Computed values

Q: What does HSE give for LaFe2Si (P63/mmc) (remark: doubtful: the cell isn't fully relaxed)?
A: The density of states within about 0.2 eV of the Fermi level is 0.224 states/eV per atom, the spin polarisation near the Fermi level is 66.55 %, the shear modulus (Hill average) is 36.25 GPa, the Young's modulus (Hill average) is 93.59 GPa, the elastic constant C11 is 194.8 GPa and the elastic constant C12 is 78.07 GPa.

Q: What does GGA-PBEsol give for NbTi2Te4 (C2/m, no. 12)?
A: The density of states within about 0.2 eV of the Fermi level is 0.836 states/eV per atom, the spin polarisation near the Fermi level is 5.39 % and the largest spin moment on one atom is 0.267 μB.

Task: estimate the HSE result for LaPb3Se4 (Cmmm, no. 65).
Answer: density of states within about 0.2 eV of the Fermi level 0.276 states/eV per atom

Q: What does r2SCAN+SOC give for AlY4S3 (I4/mmm, no. 139) (on the lattice of Y4InS3)?
A: The density of states within about 0.2 eV of the Fermi level is 0.254 states/eV per atom.

Task: estimate the WC result for Al2In3N4As (Imm2, no. 44) (-0.8% biaxial strain in the (001) plane).
Answer: density of states within about 0.2 eV of the Fermi level 0.086 states/eV per atom

Task: estimate the GGA-PBEsol result for InAgAu2 (I4/mmm, no. 139) (on the lattice of Au2CuIn).
Answer: density of states within about 0.2 eV of the Fermi level 0.266 states/eV per atom and mean Fermi velocity 13.71 10⁵ m/s

Task: estimate the r²SCAN result for Pb2SiGe2 (Cm, no. 8) (-1% uniaxial strain along [100]) (remark: doubtful: the average over energy may be far from the value at the Fermi level itself, and can even change the other way).
Answer: density of states within about 0.2 eV of the Fermi level 0.142 states/eV per atom

Q: What does r²SCAN give for Cs2NaZnF6 (Fm-3m) (-1% biaxial strain in the (111) plane) (remark: doubtful: the average over energy may be far from the value at the Fermi level itself, and can even change the other way)?
A: The density of states within about 0.2 eV of the Fermi level is 0.903 states/eV per atom.

Q: What does LDA give for YZnAl (P63/mmc) (-1.2% biaxial strain in the (0001) plane) (remark: doubtful: the average over energy may be far from the value at the Fermi level itself, and can even change the other way)?
A: The density of states within about 0.2 eV of the Fermi level is 0.589 states/eV per atom.

Q: What does r²SCAN give for V2Nb2CN (P3m1)?
A: The density of states within about 0.2 eV of the Fermi level is 0.465 states/eV per atom.

Q: What does optB88-vdW give for Sn3S5Te (P3m1, no. 156)?
A: The density of states within about 0.2 eV of the Fermi level is 0.183 states/eV per atom.

Task: estimate the r2SCAN+rVV10 result for PdPt2IrSi4 (Pm, no. 6) (-0.8% uniaxial strain along [001]).
Answer: density of states within about 0.2 eV of the Fermi level 0.217 states/eV per atom